Simulation summary

2H-MoS2 (P63/mmc) substitutionally doped with zirconium to 7.7×10²⁰ cm⁻³ (4.17% of the molybdenum sites), bulk layered crystal, neutral periodic doping, lattice not relaxed after doping (undoped r2SCAN+rVV10), site symmetry -6m2
functional: r²SCAN+rVV10
remark: not checked against measurements
mean radius R1 of the first coordination shell of Zr: 2.510 angstrom
displacement Δr of Zr relative to the host lattice site: 0.00 angstrom
average nearest-neighbor distance of the replaced atom in the undoped crystal: 2.405 angstrom